{"compound": "rhombohedral MnFeCo₄Ga₂ intermetallic", "space_group": "R3m", "system": "ordered R3m structure with 50% unlike-atom pairs", "method": "r2SCAN+rVV10", "remark": "doubtful: it includes the strain energy of another functional's geometry", "energy relative to the R3̄m ordering with 100% unlike pairs [meV per atom]": 46.28}